Simulation summary

1. La4Ge3 (space group I-43d), neutral La vacancy, 28-atom cell: HSE06 (remark: doubtful) near-Fermi-level density of states (DOS, window half-width ≈ 0.4 eV) 0.517 states/eV per atom
2. Ti4Co7Ge6 (space group Im-3m), Sb substituting for Ge, 16.7% Sb: PBEsol near-Fermi-level density of states (DOS, window half-width ≈ 0.4 eV) 0.886 states/eV per atom